Calculated properties

rev-vdW-DF2 predicts that a 0°-aligned MoS2/MoS2 bilayer (bottom layer AbA, top layer BcB) (-2% in-plane biaxial strain, sites labeled bottom to top, uppercase for anions and lowercase for cations) (remark: not checked against measurements) has a potential step ΔV (upper minus lower vacuum) of -55.7 mV, a rigid-layer shear mode frequency of 22.0 cm-1, a rigid-layer LBM frequency of 36.5 cm-1, a ΔE_VB at K (two highest valence bands) of 60 meV and a change in average atomic-site electrostatic potential from the bottom layer to the top layer of -53.3 mV.
PBE0-D3(BJ)/SMD//B3LYP-D4 predicts that Ge-Si bond breaking by F⁻(aq) in SiGe modeled as a GeH3-SiH3 cluster (1 M etchant, 3 more waters treated explicitly, direct channel with no intermediate adduct, distinct from the lowest-lying path found) (remark: this method missed its lab check; ωB97M-V's barriers for Ge and SiGe are far above those from measured etch rates) has a maximum Gibbs energy rise from the reactants or any minimum to a later transition state at 25 °C of 177.6 kJ/mol.
DFT (r2SCAN) gives Zn-site Li at an IDB* on the (10-10) plane in ZnO (P6_3mc) (in the q = -1 charge state) (remark: not checked against measurements) an E_seg at the site nearest the fault plane, negative for binding of -0.064 eV.
ωB97M(2)//PBE0-D3(BJ) gives the gas-phase reaction VOCl3 → VCl3 + O (remark: not checked against measurements) a bond-breaking enthalpy at 298 K of 615.1 kJ/mol.